transition-state theory on HSE06-D3(BJ)//r²SCAN+rVV10 run on SiOCH, modeled as methylated amorphous SiO₂ with 2.8 Si-CH₃ and 1.4 OH per nm², tricarbonyl(trimethylenemethane)ruthenium adsorbed on a full inhibitor layer of octylphosphonic acid (bound by OctPO3H2 + OH* → PC8H18O3* + H2O; 0.7 per nm²), 1.45 nm² cell (remark: not checked against measurements; one patch of a glass that a learned potential made; the slab may have a lower form; with estimated vibrations) finished: Arrhenius activation energy of molecular desorption (250 °C) = 0.61 eV, log10 of the rate constant of molecular desorption in s⁻¹ (150 °C) = 10.3, log10 of the rate constant of molecular desorption in s⁻¹ (250 °C) = 11.7, log10 of the rate constant of molecular desorption in s⁻¹ (350 °C) = 12.6